Computed values

Crystal & Symmetry & Method & Density [g/cm^3] & Energy above the convex hull of competing phases [meV atom⁻¹] & E$_{coh}$ [eV/atom] & N(E$_{F}$) [per eV per atom] \\
\hline
Ta$_{4}$TiN$_{5}$ & #194 & r2SCAN & 13.32 & 21 & 7.50 & 0.12 \\